First-principles data

Calculations on Y4NS3 (I4/mmm) with r2SCAN yield a reflectivity (450 nm) of 7 %, a reflectivity (550 nm) of 55 %, a reflectivity (633 nm) of 77 % and a reflectivity (650 nm) of 79 %.
Calculations on rhombohedral PdPt₂Bi₂ (R3̄m) with r2SCAN yield a reflectivity (450 nm) of 55 %, a reflectivity (550 nm) of 64 %, a reflectivity (633 nm) of 68 % and a reflectivity (650 nm) of 68 %.